Calculated properties

According to LAK with a full core hole on r²SCAN geometries, an O atom (neighbours Ga at 1.84 Å (which has 4 O), Ga at 1.88 Å (4 O), Ga at 1.96 Å (5 O)) in amorphous Ga-Zn oxide (Ga:Zn = 1:2) (defect-free, quenched sample 5, 1 eV broadening, energy scale calibrated to ZnO's measured peak) (remark: such values missed their lab check; a learned potential made the glass) has an O K-edge onset energy (σ = 0.25 Mb) of 533.13 eV, a centroid energy of the O K-edge absorption spectrum between 528 and 548 eV of 538.90 eV, an O K-edge XANES peak energy (peak 1 of 2) of 535.0 eV and an energy position of oxygen K-edge XANES peak 2 of 2 of 537.6 eV. At the r²SCAN molecular dynamics level, one impact of a neutral 25 eV Xe atom on clean (110)-oriented molybdenum surface (normally incident on a substrate at 0 K, aimed 0.1 Å off the outermost molybdenum atom, along a line 0.10 Å from top-layer molybdenum and 1.47 Å from molybdenum 2.1 Å beneath the top) (remark: not checked against measurements; one trajectory, not a mean) shows a number of unhealed bond breaks in the slab of 0.00. At the r²SCAN level, an O atom (bonded to 3 In; to 3 In and 1 Zn without the defect; 1.59 Å from the defect) at interstitial H (charge +1; as a hydroxyl; nearest metals In at 2.6 Å, In at 2.6 Å, In at 2.6 Å, In at 2.8 Å and Zn at 2.8 Å) in amorphous In-Zn-O with In:Zn = 5:1 (remark: such values missed their lab check; a learned potential made the glass; includes a lasting rearrangement of the glass) shows a C_Q(¹⁷O) of -2.56 MHz and a η (EFG) of 0.83. At the GGA-PBEsol level, HfO2, antipolar o-phase (Pbca), Ca on 3.12% of cation sites, 1.56% of O sites vacant for charge compensation and another 3.12% of O sites vacant without compensation (0 GPa, Hf31CaO61 quasirandom supercell, single configuration) (remark: not checked against measurements) shows a shortest pseudocubic lattice parameter of 4.990 Å, an intermediate axis length of the pseudocubic unit cell of 5.047 Å and a longest edge of the pseudocubic cell of 5.218 Å. At the PBEsol on r²SCAN+rVV10 geometries level, a vacuum-separated ZrO2 (001) slab containing 8 cation planes and constructed from the non-centrosymmetric orthorhombic structure (space group Pca2_1) (polar along c, both faces bare and identified by their as-cleaved polarity) (remark: not checked against measurements; the film left that phase as it relaxed, and what it became depends on the search) shows a surface excess energy per unit area relative to the parent crystal, averaged over both sides of 1.317 J m-2 and a vacuum level on the side the polarization points toward minus that on the opposite side of 0.00 eV. At the r²SCAN level, Rh migration by the vacancy mechanism in AuAl2 in Fm-3m (on Al's site, paired with a vacancy of Al) shows a Bader charge on Rh in the most stable configuration of -1.32 e, a m_Rh, lowest-energy state of 0 Bohr magnetons, a ΔV_rel (ground state) of -5.9 Å3, a nearest rhodium-aluminum separation in the lowest-energy state of 2.59 Å and a nearest rhodium-gold separation in the lowest-energy state of 2.98 Å. At the r²SCAN+rVV10 level, a Ru atom (bonded to 4 O) of intact adsorbed RuO4 on aminated (001) surface of monoclinic HfO2 with 3.8 bridging NH2 and 3.8 bridging OH groups per nm² (adsorption density 0.95 nm⁻²) (remark: the surface is metastable, as it has a lower form) shows a distance from Ru to its nearest bonded O neighbour of 1.68 Å, a largest bonded Ru–O distance of 1.71 Å and a vertical position with respect to the top non-H surface atom prior to adsorption of 2.2 Å. At the rev-vdW-DF2 level, NH2 adsorbed on Ru(0001) precovered with 5.9 CH3 per nm² (1.02 nm² cell) shows a total net Bader charge summed over the adsorbate atoms of -0.38 e, an adsorption-induced work function change of 0.10 eV and a largest harmonic frequency of the adsorbed species of 3415 cm⁻¹. According to DD-PBE0 on HSE06 geometries, P on the In site in zinc-blende InP in F-43m (charge +1, spin 1/2, about C3v symmetry, nucleus: In with 4 P at 2.54 to 2.65 Å, 4.8 Å from the atom with the most spin, mean of 6 alike) (remark: its structure isn't quite that of the measured centre; the isotropic part lacks core polarization) has an isotropic part of the ¹¹⁵In hyperfine interaction of -11.9 MHz and an axial hyperfine parameter b for indium-115 (with A∥ = a + 2b) of -0.82 MHz. According to rev-vdW-DF2//r²SCAN+rVV10, the removal of one surface atom as InCl(g) on clean In0.5Ga0.5As(110) surface after uptake of 4.1 Cl atoms/nm² (surface unit cell of 1.46 nm²) (remark: not checked against measurements; a rebuilt layer, which a real surface needn't reach; an upper bound; the alloy is an ordered stand-in) has an energy required for removal at the least strongly held site found, any ligands being taken from the surface of 2.07 eV. At the HSE level, a substitutional Ir impurity at the Zn site in wurtzite OZn (charge +2, spin 1/2, about Cs symmetry, nucleus: O with 4 Zn at 1.94 to 1.98 Å, 3.93 Å from the atom with the most spin) (remark: sensitive to the k-mesh; rough, as it's sensitive to the k-mesh) shows a ¹⁷O principal hyperfine coupling constant (smallest in magnitude) of -2.33 MHz, an oxygen-17 hyperfine interaction tensor eigenvalue with the middle absolute value of -2.54 MHz, a ¹⁷O A-tensor eigenvalue of largest magnitude of -5.80 MHz and a core contribution to the ¹⁷O Fermi contact term of 0.68 MHz. According to r²SCAN, an In atom (bonded to 5 O; 3.96 Å from the defect) at an O vacancy (charge 0; the missing O was bonded to 2 In and 2 Ga; nearest metals In at 1.9 Å, Ga at 2.1 Å, Ga at 2.2 Å, In at 2.4 Å and Zn at 2.9 Å) in amorphous oxide with a metal composition of In:Ga:Zn = 2:1:2 (remark: such values missed their lab check, which had only other elements; a learned potential made the glass; it may ionize in a larger cell) has a ¹¹⁵In quadrupolar coupling constant C_Q of 180 MHz and a η (EFG) of 0.69.